Computed values

compound  space group  system  method  remark  result  observed
Ni  -  slab cut parallel to the (110) plane, ~7 Å thick  PBE  -  net moment 0.67 μB/atom  -
TaNSe  P21/c  (010) face, t_film = 11.5 Å  WC  doubtful: it includes the strain energy of another functional's geometry  surface energy 0.85 J/m2  -
YSc2InN4  I4/mmm  Pb_Sc, 1 out of 8  r2SCAN  -  lattice constant a 4.705 Å; lattice constant c 9.307 Å; mean distance from the doped site to its 6 nearest neighbours 2.485 Å; change in volume per atom 2.243 %  -
LaYO3  P3m1  (11-20) face, t_film = 3.8 Å  PW91  -  electron affinity 0.87 eV  -
ordered Sc0.75In0.25N  R-3m  (11-20) face, t_film = 8.0 Å  WC  doubtful: it includes the strain energy of another functional's geometry  surface energy 2.68 J/m2  -
CuGaAl  F-43m  -  r2SCAN  -  lattice constant a 5.719 Å  -
GePtS2Se2  P2/m  two-dimensional crystal, N = 2 layers  PBEsol  -  ionization energy 5.74 eV  -
Hf2Au  -  (001) film, about 12 Å thick  PBE  -  work function 4.13 eV  -
ZnSiBi2  R3m  (11-20) surface, 9.0 Å film  PBE  -  work function 4.18 eV  -
ordered Sn0.5Ge0.25Si0.25  P3m1  neutral Sn_Ge (next to 1 Ge and 3 Sn), vs. pure elements, 32 atoms/cell  SevenNet-0 (machine-learned potential)  -  defect formation energy 0.19 eV  -
Al6SbP2As3  P31m  (10-10) face, t_film = 6.0 Å  PBEsol  -  electron affinity 4.54 eV  -
HfZr2N3  P-3m1  -  LDA  -  density of states within about 0.2 eV of the Fermi level 0.292 states/eV per atom  -
SnGeBi4Te8  C2/m  sheet, 1 layer  LDA  -  mean electron mass 0.10 m_e  -
Al2InGa3Sb6  Cm  (010) surface, 13.1 Å film  r2SCAN  -  electron affinity 3.98 eV  -
LiBSe2  P3m1  (11-20) face, t_film = 8.8 Å  PBE  -  calculated band gap 1.27 eV  -
Lu2Pd2Pb  P4/mbm  (100) face, t_film = 3.8 Å  r2SCAN  -  surface energy 1.29 J/m2  -
Ta2PdS6  C2/m  two-dimensional crystal, 1L  PBE  -  density of states within about 0.2 eV of the Fermi level 0.150 states/eV per atom  -
B2 MgTl  Pm-3m  neutral Mg vacancy, 32-atom cell, Tl-rich  PET-MAD-S 1.6 (machine-learned potential)  -  defect formation energy 0.08 eV  -
rhombohedral GeSe  -  two-dimensional crystal, N = 2 layers  rev-vdW-DF2  -  mean distance to the nearest neighbour 2.566 Å; height between the outermost atoms 5.919 Å; mean spacing of the layers 4.479 Å  -
W2MoSiGe5  C2  -  r2SCAN+D3(BJ)-ATM  -  volume 14.6 Å³/atom  -
rock-salt SrO  Fm-3m  (001) surface, 10.3 Å film  HSE06@PBE  -  calculated band gap 3.79 eV  bulk SrO (Fm-3m): band gap 5.77 eV
Ga2AlSbAs2  Imm2  -  PBE  -  calculated smallest direct gap 0.551 eV  -
Hf4Tl2Sn  Cmmm  -  SCAN  -  density of states within about 0.4 eV of the Fermi level 0.406 states/eV per atom  -
Be6Te5Se  Cm  -  LDA  -  density 5.151 g/cm³; mean distance to the nearest neighbour 2.325 Å; lattice constant a 6.726 Å; lattice constant b 11.65 Å; lattice constant c 6.725 Å; β of the conventional cell 109.4 °  -